Calculated properties

Calculations on Mo2CrRuN4 (P3m1, No. 156) (P3m1-type order, 9% pairs of dissimilar atoms) with HSE06 (remark: doubtful: it includes the strain energy of another functional's geometry) yield a total energy minus that of the P-3m1 configuration in which 18% of pairs are unlike of 143.2 meV atom⁻¹.